{"compound": "bixbyite In2O3", "space_group": "Ia-3", "system": "Mg on In's site next to N on O's site, charge +1, spin 1/2, on the In site with 6 O at a mean 2.19 Å, about C1 symmetry", "method": "DD-PBE0 on HSE06 geometries", "total indium spin population [electrons]": 0.00, "total magnesium spin population [electrons]": 0.01, "total nitrogen spin population [electrons]": 0.68, "total oxygen spin population [electrons]": 0.31}